DFT results

We ran AM05 on ordered Na$_{0.5}$Li$_{0.5}$O in Cm (remark: doubtful: the cell and its end members may not have kept one structure) and found that its ΔE$_{mix}$ vs. C2/m LiO and C2/m NaO is 5.776 meV/atom.